First-principles data

2H-GaP(11-20), slab thickness = 9.7 Å / DFT-PBEsol / ionization energy 5.50 eV [measured: GaP (F-43m): ionisation energy = 6.01 eV]
FeCoNi2(110) in Pmmm, No. 47, slab thickness = 8.0 Å / DFT-r2SCAN (remark: doubtful: it includes the strain energy of another functional's geometry) / γ_surf 2.28 J/m²